Calculations on a sheet of 4Hb-TaSe2 (space group P63/mmc) (1 layer) with PBE+D3(BJ) yield a mean distance to the nearest neighbour of 2.599 Å, a height between the outermost atoms of 3.334 Å and a lattice constant a of 3.454 Å.

With DFT (PBE), we obtain for the (001) surface of FeB-type HfSi (space group Pnma) (7.9 Å film) a mean distance to the nearest neighbour of 2.560 Å, a distance between the film's outermost nuclei of 6.841 Å and a shortest distance between two atoms of 2.430 Å.

With PBE+D3(BJ), we obtain for a sheet of β-InSe (space group P63/mmc) (3 layers) a mean distance to the nearest neighbour of 2.659 Å, a height between the outermost atoms of 22.12 Å and a mean spacing of the layers of 8.372 Å.

With DFT (PBE), we obtain for the GaAuHf (11-20) surface (space group P-6m2, no. 187) (6.7 Å slab) a mean distance to the nearest neighbour of 2.738 Å, a distance between the film's outermost nuclei of 5.063 Å and a shortest distance between two atoms of 2.647 Å.

With DFT (r2SCAN), we obtain for the Pb$_3$Se$_2$Te (010) surface (space group C2/c, no. 15) (19.8 Å slab) a mean distance to the nearest neighbour of 3.017 Å, a distance between the film's outermost nuclei of 18.30 Å and a shortest distance between two atoms of 2.896 Å.

With DFT (PBE), we obtain for the (100) surface of BaPbSn2O6 (space group I-42m) (5.8 Å film) a mean distance to the nearest neighbour of 2.117 Å, a distance between the film's outermost nuclei of 4.828 Å and a shortest distance between two atoms of 1.943 Å.

With DFT (PBE), we obtain for the Ga$_5$AlAs$_6$ (010) surface (space group Cm, no. 8) (12.2 Å slab) a mean distance to the nearest neighbour of 2.480 Å, a distance between the film's outermost nuclei of 10.68 Å and a shortest distance between two atoms of 2.464 Å.

Calculations on the FeSi-type ruthenium monosilicide (001) surface (space group P2$_1$3, no. 198) (4.7 Å slab) with DFT (PBEsol) yield a mean distance to the nearest neighbour of 2.386 Å, a distance between the film's outermost nuclei of 3.019 Å and a shortest distance between two atoms of 2.383 Å.